Simulation summary

CsPaO3 (Pm-3m); DFT (r2SCAN); crystal density: 7.87 g/cc; energy relative to competing phases: 5 meV/atom; cohesive energy: 6.41 eV/atom
tetragonal NbZr2Ge2 (P4/mbm); DFT (r2SCAN); crystal density: 7.55 g/cc; energy relative to competing phases: 17 meV/atom; cohesive energy: 5.95 eV/atom; total density of states (TDOS) at EF: 0.38 per eV per atom
hexagonal Bi3Gd2Ca3 (P6_3/mcm); DFT (r2SCAN); crystal density: 6.95 g/cc; energy relative to competing phases: 53 meV/atom; cohesive energy: 3.57 eV/atom; total density of states (TDOS) at EF: 0.42 per eV per atom
trigonal Pd2LaBaAs2 (P-3m1); DFT (r2SCAN); crystal density: 7.27 g/cc; energy relative to competing phases: -25 meV/atom; cohesive energy: 4.58 eV/atom; total density of states (TDOS) at EF: 0.26 per eV per atom
cubic Zn4TeS3 (P-43m); r²SCAN+rVV10; crystal density: 4.71 g/cc; energy relative to competing phases: 54 meV/atom; cohesive energy: 3.12 eV/atom
orthorhombic Al4NiSr (Cmcm); DFT (r2SCAN); crystal density: 3.78 g/cc; energy relative to competing phases: 76 meV/atom; cohesive energy: 3.83 eV/atom; total density of states (TDOS) at EF: 0.31 per eV per atom
Sc3Fe (Cmcm); DFT (r2SCAN); crystal density: 3.81 g/cc; energy relative to competing phases: 80 meV/atom; cohesive energy: 4.17 eV/atom; total density of states (TDOS) at EF: 0.74 per eV per atom
rhombohedral Ni4CaO8 (R-3m); DFT (r2SCAN); crystal density: 4.34 g/cc; energy relative to competing phases: -22 meV/atom; cohesive energy: 4.73 eV/atom
monoclinic MoY2O6 (P2/c); DFT (r2SCAN); crystal density: 5.51 g/cc; energy relative to competing phases: 10 meV/atom; cohesive energy: 6.63 eV/atom
orthorhombic LiSi2N3 (Cmc2_1); DFT (r2SCAN); crystal density: 3.00 g/cc; energy relative to competing phases: -108 meV/atom; cohesive energy: 5.54 eV/atom
MgZn2Se3 (Cmc21); DFT (r2SCAN); crystal density: 4.53 g/cc; energy relative to competing phases: 12 meV/atom; cohesive energy: 3.09 eV/atom
rutile SnO2 (P42/mnm), no spin; DFT (r2SCAN); crystal density: 6.89 g/cc; cohesive energy: 4.81 eV/atom [experiment: SnO2 (P42/mnm): cohesive energy 330 kcal/mol (atomization energy per formula unit); SnO2 (cassiterite, P42/mnm): density 6.992 g/cm³ (299 K, X-ray diffraction)]
zircon-type ScPO4; r²SCAN+rVV10; crystal density: 3.72 g/cc; energy relative to competing phases: -175 meV/atom; cohesive energy: 6.42 eV/atom [experiment: density 3.7 g/cm³ (tetragonal)]
monoclinic V2HoCaO6 (Pc); r²SCAN+U; crystal density: 6.12 g/cc; energy relative to competing phases: -3 meV/atom
cubic InCo4O8 (F-43m); r²SCAN+U; crystal density: 5.82 g/cc; energy relative to competing phases: 110 meV/atom
rock-salt SnSe; r²SCAN+rVV10; crystal density: 6.13 g/cc; energy relative to competing phases: 40 meV/atom; cohesive energy: 3.52 eV/atom; total density of states (TDOS) at EF: 0.01 per eV per atom [experiment: SnSe (Pnma): cohesive energy 619 kJ/mol (heats of formation); SnSe (orthorhombic, Pnma): density 6.18 g/cm³]